AlGaN2 (P4/mmm) was studied in HSE06 (remark: doubtful: it includes the strain energy of another functional's geometry), where its ΔH_mix relative to AlN (Fm-3m) and GaN (Fm-3m) equals 37.36 meV atom⁻¹.
Within PBE, Al3GaN4 (Pm-3m) (remark: doubtful: it includes the strain energy of another functional's geometry) is found to have a ΔH_mix relative to AlN (Fm-3m) and GaN (Fm-3m) of 30.49 meV atom⁻¹.